Task: estimate the optB86b-vdW result for monoclinic TiZrS3Se (Cm) (remark: doubtful: it includes the strain energy of another functional's geometry).
Answer: formation energy -1.50 eV per atom

Q: What does DFT (PBEsol) give for Y2HfN3 (I4/mmm)?
A: The formation energy is -1.86 eV per atom.